CrHO₂Sr (P4/mmm, tetragonal); G0W0@HSE06; smallest direct QP gap between same-spin bands from one-shot GW on HSE06 3.12 eV; spin splitting of the conduction band edge (HSE06+G0W0) 0.00 eV; G0W0 quasiparticle band gap with an HSE06 starting point 3.12 eV; energy separation between spin-up and spin-down valence band maxima from one-shot GW on HSE06 0.00 eV
CdMn₂O₃ (P-3m1, trigonal); G0W0@HSE06; smallest direct QP gap between same-spin bands from one-shot GW on HSE06 2.07 eV; spin splitting of the conduction band edge (HSE06+G0W0) 0.00 eV; G0W0 quasiparticle band gap with an HSE06 starting point 2.07 eV; energy separation between spin-up and spin-down valence band maxima from one-shot GW on HSE06 0.00 eV